Computed values

Formula & Symmetry & System & Functional & Result \\
\hline
TiSc$_3$N$_4$ & R$\bar{3}$m, no. 166 & spin-orbit: if heavy & isotropic Eliashberg theory in r2SCAN & r2SCAN-based isotropic Migdal–Eliashberg critical temperature corrected for spin-orbit interaction where applicable 0.3 K \\
In$_4$AgSr & Cmcm, no. 63 & - & isotropic Eliashberg theory in r2SCAN & r2SCAN-based isotropic Migdal–Eliashberg critical temperature corrected for spin-orbit interaction where applicable 0.7 K \\
Ti4WC5 & I4/m & spin-orbit: if heavy & Eliashberg theory (on r2SCAN's linear response, with PBEsol's spin-orbit correction) & r2SCAN-based isotropic Migdal–Eliashberg critical temperature corrected for spin-orbit interaction where applicable 3.0 K; anisotropic Eliashberg Tc with the r2SCAN functional (incl. SOC correction, if any) 3.1 K; electron-phonon coupling constant 0.54; logarithmically averaged phonon energy ħω_log 31.4 meV; γ (r2SCAN, with SOC correction if any) 9.38 mJ/(mol K²); r2SCAN London penetration depth λ$_L$ in the clean limit, including any SOC correction 51 nm \\
TbPdCu4 & P-6m2 & spin-orbit: if heavy & isotropic Eliashberg theory in r2SCAN & r2SCAN-based isotropic Migdal–Eliashberg critical temperature corrected for spin-orbit interaction where applicable 0.0 K \\
Al$_7$La$_2$ & P$\bar{3}$m1, no. 164 & - & isotropic Eliashberg theory in r2SCAN & r2SCAN-based isotropic Migdal–Eliashberg critical temperature corrected for spin-orbit interaction where applicable 0.3 K \\
TiCaAs$_2$ & R$\bar{3}$m, no. 166 & - & isotropic Eliashberg theory in r2SCAN & r2SCAN-based isotropic Migdal–Eliashberg critical temperature corrected for spin-orbit interaction where applicable 0.0 K \\
NiMoB$_2$ & Pnma, no. 62 & - & isotropic Eliashberg theory in r2SCAN & r2SCAN-based isotropic Migdal–Eliashberg critical temperature corrected for spin-orbit interaction where applicable 0.0 K \\
RuMo$_2$V$_3$ & Cmmm, no. 65 & - & isotropic Eliashberg theory in r2SCAN & r2SCAN-based isotropic Migdal–Eliashberg critical temperature corrected for spin-orbit interaction where applicable 0.0 K \\
Li5Ba3Cu2 & P4/mbm & - & isotropic Eliashberg theory in r2SCAN & r2SCAN-based isotropic Migdal–Eliashberg critical temperature corrected for spin-orbit interaction where applicable 0.0 K \\
Rh$_3$LaP & I4mm, no. 107 & - & isotropic Eliashberg theory in r2SCAN & r2SCAN-based isotropic Migdal–Eliashberg critical temperature corrected for spin-orbit interaction where applicable 0.2 K \\
Sc$_2$MgS$_3$ & P$\bar{3}$m1, no. 164 & - & isotropic Eliashberg theory in r2SCAN & r2SCAN-based isotropic Migdal–Eliashberg critical temperature corrected for spin-orbit interaction where applicable 2.6 K \\
Sc$_8$As$_4$Se$_3$ & C2/m, no. 12 & - & isotropic Eliashberg theory in r2SCAN & r2SCAN-based isotropic Migdal–Eliashberg critical temperature corrected for spin-orbit interaction where applicable 0.0 K \\
GaAuSr & Pnma, no. 62 & spin-orbit: if heavy & Eliashberg theory (on r2SCAN's linear response, with PBEsol's spin-orbit correction) & r2SCAN-based isotropic Migdal–Eliashberg critical temperature corrected for spin-orbit interaction where applicable 0.5 K; anisotropic Eliashberg Tc with the r2SCAN functional (incl. SOC correction, if any) 0.5 K; r2SCAN e-ph coupling parameter λ (incl. SOC correction, if any) 0.48; ω$_{log}$ (r2SCAN, with any SOC correction) 8.6 meV; γ (r2SCAN, with SOC correction if any) 4.60 mJ/(mol K²); r2SCAN London penetration depth λ$_L$ in the clean limit, including any SOC correction 81 nm \\
Zn$_2$YBaGe$_2$ & P$\bar{3}$m1, no. 164 & spin-orbit: if heavy & isotropic Eliashberg theory in r2SCAN & r2SCAN-based isotropic Migdal–Eliashberg critical temperature corrected for spin-orbit interaction where applicable 2.0 K \\
Zr2Ag & I4/mmm & spin-orbit: if heavy & isotropic Eliashberg theory in r2SCAN & r2SCAN-based isotropic Migdal–Eliashberg critical temperature corrected for spin-orbit interaction where applicable 0.0 K \\
antiperovskite InLa$_3$O & Pm$\bar{3}$m, no. 221 & - & isotropic Eliashberg theory in r2SCAN & r2SCAN-based isotropic Migdal–Eliashberg critical temperature corrected for spin-orbit interaction where applicable 0.0 K \\